columnar-ordered Sc-substituted wurtzite AlN (Sc on 33.3% of cation sites, filled columns parallel to the c axis), no applied stress or strain, Al32Sc16N48 cell, mono-domain / DFT (LDA) / piezoelectric constant e33 2.67 C/m² / piezoelectric constant e31 -0.81 C/m² / piezoelectric constant e15 -0.29 C/m² / piezoelectric constant e31,f of a clamped film -2.61 C/m²
a-InGaZnO4 at a low density of 5.53 g/cm³, In atom (bonded to 5 O; 3.88 Å from the defect) at an O vacancy holding one H (charge +1; as H on metal; the missing O was bonded to 3 Ga and 1 Zn; nearest metals Ga at 2.1 Å, Zn at 2.2 Å, Ga at 2.4 Å, Ga at 2.5 Å and Ga at 3.1 Å) / LAK on r2SCAN geometries (remark: such values missed their lab check, which had only other elements; a learned potential made the glass; the structure isn't a minimum in HSE06) / quadrupole coupling C_Q of ¹¹⁵In 67 MHz
surface reaction Mo(HBr)(NH)Br2(ads) → Mo(NH)Br2(ads) + HBr(ads) on Mo/N-terminated β-Mo2N(001) / RPBE//rev-vdW-DF2 (remark: the saddle has no imaginary mode on a rigid slab) / activation barrier from the adsorbed reactant 0.24 eV
monoclinic HfO2 (P21/c), Mg on Hf's site, charge -1, spin 1/2, about C1 symmetry, nucleus: O with 2 Hf at 1.98 to 2.06 Å and 1 Mg at 2.02 Å, 2.78 Å from the atom with the most spin / hybrid DFT (HSE06) (remark: this charge is never the stable one) / isotropic ¹⁷O hyperfine coupling a -5.05 MHz / axial ¹⁷O hyperfine coupling b (A∥ = a + 2b) -3.88 MHz / quadrupole coupling eQVzz/h of ¹⁷O 0.80 MHz / field-gradient asymmetry η 0.61 / net spin on the atom (in its Voronoi cell) 0.021 electrons / net s spin on the atom (in its PAW sphere) 0.001 electrons
non-crystalline In–Ga–Zn oxide with [In]:[Ga]:[Zn] = 4:2:3, random atom, undefected / HSE06 ΔSCF on r2SCAN geometries (remark: not checked against measurements; a learned potential made the glass) / core-level In 3d binding-energy shift (relative to its element's mean in the defect-free film, mean over 12 sites) -0.02 eV / core-level In 3d binding-energy shift (relative to its element's mean in the defect-free film, lowest of 12 sites) -0.50 eV / core-level In 3d binding-energy shift (relative to its element's mean in the defect-free film, highest of 12 sites) 0.30 eV / scatter (1σ) of the core-level In 3d binding-energy shift (over 12 sites) 0.26 eV / core-level In 3d binding-energy shift (relative to its element's mean in the defect-free film, mean over the 5 sites where it's bonded to 5 O) 0.11 eV / core-level In 3d binding-energy shift (relative to its element's mean in the defect-free film, mean over the 7 sites where it's bonded to 6 O) -0.11 eV
a-In-Ga-O (cation ratio In:Ga = 1:5), Ga atom (with a share of the trapped electrons; neighbours O at 1.92, 1.95 and 2.20 Å; nearest metal Ga at 2.81 Å; 1.52 Å from the defect) at an O vacancy holding one H (charge -1; as H on metal; the missing O was bonded to 1 In and 3 Ga; nearest metals Ga at 1.5 Å, Ga at 2.1 Å, Ga at 2.1 Å, In at 2.3 Å and In at 3.5 Å) / HSE06 ΔSCF on r2SCAN geometries (remark: not checked against measurements; a learned potential made the glass; metals trap two of the electrons, and in HSE06 such forms are almost never as stable as charge +1; without the cell's charged background, about 0.2 eV higher per unit of positive charge) / core-level Ga 2p binding-energy shift (relative to its element's mean in the defect-free film) -0.46 eV
β-Si3N4 (P6_3/m, no. 176), lead atom occupying a silicon lattice site, charge 0, atom: N with 2 Si at 1.69 Å and 1 Pb at 2.06 Å, 2.1 Å from the defect / r2SCAN ΔSCF (remark: such values missed their lab check) / core-level N 1s binding-energy shift (relative to the same site in the perfect crystal) -0.61 eV / core-level N 1s binding-energy shift (relative to the mean over N's sites in the perfect crystal) -0.51 eV / initial-state part of the N 1s shift (relative to the same site in the perfect crystal) -0.24 eV / final-state (screening) part of the N 1s shift (relative to the same site in the perfect crystal) -0.37 eV
O vacancy with added H near the interface of Al2O3 on GaN(0001), 0.8 Å from the Ga-face GaN (0001) interface (interface 1) into the amorphous Al2O3 / hybrid DFT (HSE06) (remark: one site in one model; a lower structure may be missing; not checked against measurements) / binding energy (positive if bound) relative to a free H atom (Fermi level at mid-gap of GaN) 2.89 eV